crystal & symmetry & system & functional & remark & result \\
\hline
GaAlSb2 & P-4m2 & +2.4% biaxial strain in the (001) plane, other dimensions held & PBE+D3 & - & elastic strain energy 11.87 meV/atom; direction-averaged in-plane stress σ$_{ip}$ (positive for tension) 2.495 GPa \\
B3 zinc oxide & - & +3% (111) biaxial strain & PET-OMat-S (machine-learned potential) & - & elastic strain energy 15.91 meV/atom; direction-averaged in-plane stress σ$_{ip}$ (positive for tension) 6.705 GPa \\
fluorite cadmium fluoride & - & -0.8% (001) biaxial strain & AM05 & - & elastic strain energy 1.014 meV/atom; direction-averaged in-plane stress σ$_{ip}$ (positive for tension) -1.387 GPa \\
Y2C & R-3m & -1.5% uniaxial strain along [0001] & PET-OMat-S (machine-learned potential) & - & elastic strain energy 1.266 meV/atom; σ$_{uniaxial}$ (tensile > 0) -1.257 GPa \\
antifluorite sodium selenide & - & +1% equibiaxial strain in (111), other strain components zero & PBE+D3(BJ) & - & elastic strain energy 0.423 meV/atom; direction-averaged in-plane stress σ$_{ip}$ (positive for tension) 0.641 GPa \\
t-zirconium dioxide & - & +3% (001) biaxial strain & GGA-PBEsol & - & elastic strain energy 32.72 meV/atom; direction-averaged in-plane stress σ$_{ip}$ (positive for tension) 15.43 GPa \\
wurtzite BeO & P63mc & -1.5% biaxial strain in the (0001) plane & Tersoff (force field) & - & elastic strain energy 5.858 meV/atom; direction-averaged in-plane stress σ$_{ip}$ (positive for tension) -8.656 GPa \\
B1 potassium fluoride & - & -1.5% (001) biaxial strain & GGA-PBEsol & - & elastic strain energy 2.839 meV/atom; direction-averaged in-plane stress σ$_{ip}$ (positive for tension) -1.355 GPa \\
tetragonal B$_2$AsSb & P$\bar{4}$m2 & +3.6% (001) biaxial strain & PET-MAD-S 1.6 (machine-learned potential) & - & elastic strain energy 28.39 meV/atom; direction-averaged in-plane stress σ$_{ip}$ (positive for tension) 7.599 GPa \\
wurtzite GaN & P63mc & -0.75% biaxial strain in the (0001) plane & GFN1-xTB (tight binding) & - & elastic strain energy 0.987 meV/atom; direction-averaged in-plane stress σ$_{ip}$ (positive for tension) -1.646 GPa \\
kotulskite (palladium monotelluride) & - & uniaxial strain ε = -3.6% along [0001] & PET-OMat-S (machine-learned potential) & - & elastic strain energy 8.775 meV/atom; σ$_{uniaxial}$ (tensile > 0) -3.690 GPa \\
cubic rubidium selenide & - & -2.25% (001) biaxial strain & WC & - & elastic strain energy 3.938 meV/atom; direction-averaged in-plane stress σ$_{ip}$ (positive for tension) -0.679 GPa \\
Rb & Im-3m & -1.6% biaxial strain in the (001) plane & r²SCAN & doubtful: the k-mesh, or the interpolation on it, may be too coarse & elastic strain energy -0.251 meV/atom; direction-averaged in-plane stress σ$_{ip}$ (positive for tension) 0.017 GPa \\
rhombohedral KO$_3$Br & R3m & +2.4% (0001) biaxial strain & GGA-PBEsol & - & elastic strain energy 2.432 meV/atom; direction-averaged in-plane stress σ$_{ip}$ (positive for tension) 1.020 GPa \\
2H-silicon carbide & P6$_3$mc & -0.5% (10$\bar{1}$0) biaxial strain & GFN1-xTB (tight binding) & - & elastic strain energy 0.828 meV/atom; direction-averaged in-plane stress σ$_{ip}$ (positive for tension) -2.349 GPa \\
trigonal Ni$_2$Ga$_3$ & P$\bar{3}$m1 & -1% (0001) biaxial strain & r²SCAN & doubtful & elastic strain energy 2.622 meV/atom \\
rhombohedral ordered Mg$_{0.5}$Zn$_{0.5}$O & R$\bar{3}$m & +1.5% (0001) biaxial strain & r2SCAN+D3(BJ) & - & elastic strain energy 4.804 meV/atom; direction-averaged in-plane stress σ$_{ip}$ (positive for tension) 5.518 GPa \\
zincblende Si$_{0.5}$Ge$_{0.5}$ & F$\bar{4}$3m & -2.4% (001) biaxial strain & r²SCAN & - & elastic strain energy 13.51 meV/atom; direction-averaged in-plane stress σ$_{ip}$ (positive for tension) -4.320 GPa \\
O3-NaScO2 & R-3m & +2% biaxial strain in the (0001) plane, other dimensions held & PW91 & - & elastic strain energy 8.908 meV/atom; direction-averaged in-plane stress σ$_{ip}$ (positive for tension) 6.029 GPa \\
NaPF6 & Fm-3m & +1.5% biaxial strain in the (001) plane & r²SCAN & - & elastic strain energy 0.722 meV/atom; direction-averaged in-plane stress σ$_{ip}$ (positive for tension) 1.093 GPa \\
tetragonal ordered Ge$_{0.25}$Si$_{0.75}$ & P$\bar{4}$m2 & +3.6% equibiaxial strain in (110), other strain components zero & GFN1-xTB (tight binding) & - & elastic strain energy 28.76 meV/atom; direction-averaged in-plane stress σ$_{ip}$ (positive for tension) 5.006 GPa \\
Pt (platinum) & - & +1.5% (001) biaxial strain & GFN1-xTB (tight binding) & - & elastic strain energy -0.794 meV/atom; direction-averaged in-plane stress σ$_{ip}$ (positive for tension) -0.122 GPa \\
GaAlN2 & P3m1 & +1% biaxial strain in the (0001) plane & rSCAN & - & elastic strain energy 2.971 meV/atom; direction-averaged in-plane stress σ$_{ip}$ (positive for tension) 4.618 GPa \\
zincblende boron phosphide & - & +1.2% (001) biaxial strain & PET-OMat-S (machine-learned potential) & - & elastic strain energy 3.517 meV/atom; direction-averaged in-plane stress σ$_{ip}$ (positive for tension) 3.999 GPa \\